Crystal & Symmetry & Method & Remark & Enthalpy of formation [eV/atom] & lab value \\
\hline
Hg3AgMg2 & No. 166 & DFT-HSE06 & - & -0.04 & - \\
HfNb3 & P4/mmm & PET-OMAD-S (machine-learned potential) & - & 0.08 & - \\
AuK4RbAs2 & No. 166 & vdW-DF-cx & - & -0.53 & - \\
TlLa2NaTe4 & No. 10 & DFT-r2SCAN & - & -1.50 & - \\
Pt4Hf & No. 87 & AM05 & doubtful: it includes the strain energy of another functional's geometry & -0.74 & - \\
InPd2Ga & Cmcm & DFT (LDA) & doubtful: it includes the strain energy of another functional's geometry & -0.53 & - \\
Sc3AgAs2Se2 & No. 115 & DFT-r2SCAN & - & -1.13 & - \\
ordered Bi2Te1.5S1.5 & No. 31 & HSE06+D3(BJ) & - & -0.31 & - \\
SrBaNaO6I & No. 216 & DFT-r2SCAN & - & -2.00 & - \\
SnHf2S3Se3 & No. 156 & optB88-vdW & doubtful: it includes the strain energy of another functional's geometry & -1.16 & - \\
half-Heusler SnPtTi & - & DFT-PBEsol & - & -0.85 & - \\
SnCr2CoO6 & No. 146 & DFT-HSE06 & - & -1.96 & - \\
Cd2Hg2ZnSe5 & Imm2 & DFT (LDA) & - & -0.38 & - \\
Al3GaInN5 & No. 160 & optB88-vdW & doubtful: it includes the strain energy of another functional's geometry & -1.19 & - \\
Sc2Si & Cmcm & r2SCAN+SOC & - & -0.65 & - \\
PbZrO3 (lead zirconate) & No. 148 & DFT-HSE06 & doubtful: it relaxed to a cell whose proportions differ from the given one's by over 8% & -2.54 & - \\
NaSrSeCl & R3m & DFT-PBEsol & - & -1.85 & - \\
HgKCsSe2 & No. 119 & DFT-HSE06 & - & -0.78 & - \\
NbMo2CN2 & Amm2 & DFT-PBEsol & - & -0.74 & - \\
ordered Sn2Se1.5S1.5 & No. 10 & rVV10 & - & -0.43 & - \\
Al2RhNi & No. 156 & DFT-PBEsol & - & -0.27 & - \\
SnHgAg2STe3 & No. 8 & PET-OMat-S (machine-learned potential) & - & -0.17 & - \\
Sc2RuAl & Fm-3m & SOGGA11 & - & -0.50 & - \\
W2O2Cl3F3 & No. 6 & DFT-r2SCAN & doubtful: it includes the strain energy of another functional's geometry & -2.02 & - \\
K2RbOBr & P4/mmm & DFT-r2SCAN & - & -1.53 & - \\
TlSbF6 & C2/m & DFT (LDA) & doubtful: it includes the strain energy of another functional's geometry & -2.31 & - \\
D022 titanium trialuminide & - & r2SCAN+D3(BJ) & - & -0.44 & formation enthalpy = -35 kcal/mol (298 K) \\
TlIrRuHf & No. 216 & DFT-r2SCAN & - & -0.37 & - \\
chalcopyrite copper indium diselenide & No. 122 & DFT (LDA) & - & -0.40 & formation enthalpy = -200 kJ/mol \\
AuCaSi & No. 187 & optPBE-vdW & - & -0.67 & - \\
Ga2In2Sb3As & No. 5 & optB88-vdW & doubtful: it includes the strain energy of another functional's geometry & -0.14 & - \\
Y3NbN4 & Cmmm & r2SCAN+SOC & doubtful: it includes the strain energy of another functional's geometry & -1.75 & - \\